Computed values

compound & system & method & remark & ⁶⁹Ga quadrupolar coupling constant C$_{Q}$ [MHz] & spin density integrated over the atom's Voronoi cell [electrons] \\
\hline
monoclinic gallium(III) oxide & (Hf$_{\mathrm{Ga}}$–O$_{\mathrm{i}}$) defect complex, charge 0, spin 1/2, on the Ga site with 6 O at a mean 2.00 Å, about C1 symmetry, nucleus: Ga with 4 O at 1.83 to 1.89 Å, 2.37 Å from the atom with the most spin & DD-PBE0 on HSE06 geometries & this charge is never the stable one & 27.0 & -0.006 \\
wurtzite gallium(III) nitride & (Cd$_{\mathrm{Ga}}$–Zn$_{\mathrm{Ga}}$) defect complex, charge 0, spin 1, about C1 symmetry, nucleus: Ga with 4 N at 1.93 to 1.95 Å, 4.8 Å from the atom with the most spin & r2SCAN on HSE06 geometries & - & 10.9 & -0.003 \\